Calculated properties

## diamond cubic silicon, interstitial potassium atom (K(i)), 1×10²⁰ cm⁻³ of defects in the +1 charge state, neglecting phonon-carrier scattering
PBEsol (partly with r²SCAN force constants) + T-matrix and Boltzmann transport results
remark: the same calculation in r2SCAN missed its lab check on dopants that give free carriers
lattice thermal conductivity κ_L at 300 K for a boundary mean free path of 20 nm: 10.5 W/m-K
lattice thermal conductivity κ_L at 300 K for a boundary mean free path of 100 nm: 19.2 W/m-K
lattice thermal conductivity κ_L at 300 K for a boundary mean free path of 1000 nm: 34.8 W/m-K

## wurtzite aluminum nitride (P63mc), titanium at the aluminum position (Ti(Al)), neutral defect, S = 1/2, concentration 1 × 10²⁰ cm⁻³, directionally averaged
r²SCAN + T-matrix and Boltzmann transport results
remark: this method missed its lab check; leaves out scattering by the defect's spin or reorientation
lattice thermal conductivity at 300 K with defect scattering from the mass difference only: 259 W/m-K
lattice thermal conductivity at 300 K with defect scattering from force-constant changes only: 191 W/m-K

## alpha-Ga2O3 (R-3c), P on Ga's site, charge +2, no free-carrier scattering, 1e20 defects/cm³, averaged over directions
HSE06 (partly with r²SCAN force constants) + T-matrix and Boltzmann transport results
remark: the same calculation in r2SCAN missed its lab check on dopants that give free carriers; the defect's scattering is probably a little low
lattice thermal conductivity at 300 K with defect scattering from force-constant changes only: 13.5 W/m-K

## ZnInGaO4 (indium gallium zinc oxide) (R3m), sodium at the zinc position (Na(Zn)), ordered structure, charge state -1, phonon-carrier scattering neglected, directionally averaged
r²SCAN + T-matrix and Boltzmann transport results
remark: this method missed its lab check on dopants that give free carriers; the defect's scattering is probably a little low; the change in the bonds probably reaches beyond the atoms calculated; the real, disordered material conducts heat much less well
300 K lattice thermal conductivity at a defect density of 1E17 cm-3: 24.8 W/m-K
k_L (300 K, defect conc. 1e18 cm⁻³): 24.7 W/m-K
κ_ph (T = 300 K, n_def = 1 × 10¹⁹ cm⁻³): 24.5 W/m-K
lattice thermal conductivity at 300 K for a defect concentration of 1 × 10²⁰ cm⁻³: 22.8 W/m-K
k_L (300 K, defect conc. 1e21 cm⁻³): 15.8 W/m-K

## zinc-blende BP (F-43m), Co on B's site, charge +1, 1 unpaired electron, no free-carrier scattering
HSE06 (partly with r²SCAN force constants) + T-matrix and Boltzmann transport results
remark: the same calculation in r2SCAN missed its lab check on dopants that give free carriers; leaves out scattering by the defect's spin or reorientation; rough, as its spin state depends on the k-points
300 K lattice thermal conductivity at a defect density of 1E17 cm-3: 523 W/m-K
k_L (300 K, defect conc. 1e18 cm⁻³): 456 W/m-K
κ_ph (T = 300 K, n_def = 1 × 10¹⁹ cm⁻³): 279 W/m-K
lattice thermal conductivity at 300 K for a defect concentration of 1 × 10²⁰ cm⁻³: 99.9 W/m-K

## 4H-silicon carbide, interstitial boron atom (B(i)), 4H polytype, +1 charge state, defect concentration 1×10²⁰ cm⁻³, free-carrier scattering neglected, directionally averaged
r²SCAN + T-matrix and Boltzmann transport results
remark: this method missed its lab check on dopants that give free carriers; the defect's scattering is probably a little low
lattice thermal conductivity κ_L at 300 K for a boundary mean free path of 20 nm: 25.1 W/m-K
lattice thermal conductivity κ_L at 300 K for a boundary mean free path of 100 nm: 56.7 W/m-K
lattice thermal conductivity κ_L at 300 K for a boundary mean free path of 1000 nm: 124 W/m-K

## zinc-blende gallium phosphide, interstitial magnesium atom (Mg(i)), q = +2, no scattering by free electrons or holes
r²SCAN + T-matrix and Boltzmann transport results
remark: this method missed its lab check on dopants that give free carriers; the defect's scattering is probably a little low
300 K lattice thermal conductivity at a defect density of 1E17 cm-3: 104 W/m-K
k_L (300 K, defect conc. 1e18 cm⁻³): 103 W/m-K
κ_ph (T = 300 K, n_def = 1 × 10¹⁹ cm⁻³): 93.5 W/m-K
lattice thermal conductivity at 300 K for a defect concentration of 1 × 10²⁰ cm⁻³: 59.4 W/m-K
k_L (300 K, defect conc. 1e21 cm⁻³): 26.6 W/m-K

## alpha-Al2O3 (R-3c), interstitial C, charge +4, no free-carrier scattering, 1e20 defects/cm³
HSE06 (partly with r²SCAN force constants) + T-matrix and Boltzmann transport results
remark: the same calculation in r2SCAN missed its lab check on dopants that give free carriers; the defect's scattering is probably a little low
lattice thermal conductivity perpendicular to the c axis at 300 K: 27.5 W/m-K
c-axis lattice thermal conductivity κ_L at 300 K: 28.1 W/m-K

## rutile tin dioxide (P42/mnm), gallium at the tin position (Ga(Sn)), 1×10²⁰ cm⁻³ of defects in the -1 charge state, neglecting phonon-carrier scattering
HSE06 (partly with r²SCAN force constants) + T-matrix and Boltzmann transport results
remark: the same calculation in r2SCAN missed its lab check on dopants that give free carriers; the defect's scattering is probably a little low
lattice thermal conductivity perpendicular to the c axis at 300 K: 37.7 W/m-K
c-axis lattice thermal conductivity κ_L at 300 K: 56.2 W/m-K

## hexagonal gallium nitride, arsenic at the nitrogen position (As(N)), N_defect = 1E+20 cm-3, zero defect charge
r²SCAN + T-matrix and Boltzmann transport results
remark: this method missed its lab check
lattice thermal conductivity perpendicular to the c axis at 300 K: 125 W/m-K
c-axis lattice thermal conductivity κ_L at 300 K: 128 W/m-K

## wurtzite BeO (P63mc), interstitial F, charge -1, no free-carrier scattering, 1e20 defects/cm³, averaged over directions
HSE06 (partly with r²SCAN force constants) + T-matrix and Boltzmann transport results
remark: the same calculation in r2SCAN missed its lab check on dopants that give free carriers; the defect's scattering is probably a little low
lattice thermal conductivity κ_L at 300 K for a boundary mean free path of 20 nm: 38.7 W/m-K
lattice thermal conductivity κ_L at 300 K for a boundary mean free path of 100 nm: 73.9 W/m-K
lattice thermal conductivity κ_L at 300 K for a boundary mean free path of 1000 nm: 114 W/m-K

## β-silicon nitride (P63/m), oxygen at the nitrogen position (O(N)), N site at Wyckoff 2c (3-fold axis), q = -1, without phonon–carrier scattering, orientational average
PBEsol (partly with r²SCAN force constants) + T-matrix and Boltzmann transport results
remark: the same calculation in r2SCAN missed its lab check on dopants that give free carriers; the defect's scattering is probably a little low; this method makes the pure crystal's conductivity far too high
300 K lattice thermal conductivity at a defect density of 1E17 cm-3: 163 W/m-K
k_L (300 K, defect conc. 1e18 cm⁻³): 161 W/m-K
κ_ph (T = 300 K, n_def = 1 × 10¹⁹ cm⁻³): 146 W/m-K
lattice thermal conductivity at 300 K for a defect concentration of 1 × 10²⁰ cm⁻³: 92.0 W/m-K
k_L (300 K, defect conc. 1e21 cm⁻³): 38.4 W/m-K

## B3 aluminum phosphide, oxygen at the phosphorus position (O(P)), 1E20 defects/cm3 of charge -1, O relaxes away from the ideal site, phonon scattering by carriers not included
HSE06 (partly with r²SCAN force constants) + T-matrix and Boltzmann transport results
remark: the same calculation in r2SCAN missed its lab check on dopants that give free carriers; the defect's scattering is probably a little low
lattice thermal conductivity at 300 K with defect scattering from force-constant changes only: 45.8 W/m-K

## monoclinic HfO2 (P21/c), F on O's site, threefold O site, charge +1, no free-carrier scattering, 1e20 defects/cm³, averaged over directions
r²SCAN + T-matrix and Boltzmann transport results
remark: this method missed its lab check on dopants that give free carriers; the host's anharmonic force constants fit less well than usual
lattice thermal conductivity at 300 K with defect scattering from the mass difference only: 13.0 W/m-K

## bixbyite In2O3 (Ia-3), interstitial Fe, charge +2, 4 unpaired electrons, no free-carrier scattering, 1e20 defects/cm³
PBEsol (partly with r²SCAN force constants) + T-matrix and Boltzmann transport results
remark: the same calculation in r2SCAN missed its lab check on dopants that give free carriers; the defect's scattering is probably a little low; leaves out scattering by the defect's spin or reorientation; may not be converged in the phonon mesh; rough, as an atom is too loosely held to be harmonic
LTC at 300 K with the defect modelled as massless and altering only the interatomic force constants: 8.22 W/m-K

## wurtzite zinc oxide, aluminum at the zinc position (Al(Zn)), charge state +1, free-carrier scattering neglected, directionally averaged
PBEsol (partly with r²SCAN force constants) + T-matrix and Boltzmann transport results
remark: the same calculation in r2SCAN missed its lab check on dopants that give free carriers; the defect's scattering is probably a little low
300 K lattice thermal conductivity at a defect density of 1E17 cm-3: 46.4 W/m-K
k_L (300 K, defect conc. 1e18 cm⁻³): 46.3 W/m-K
κ_ph (T = 300 K, n_def = 1 × 10¹⁹ cm⁻³): 45.4 W/m-K
lattice thermal conductivity at 300 K for a defect concentration of 1 × 10²⁰ cm⁻³: 38.8 W/m-K
k_L (300 K, defect conc. 1e21 cm⁻³): 20.4 W/m-K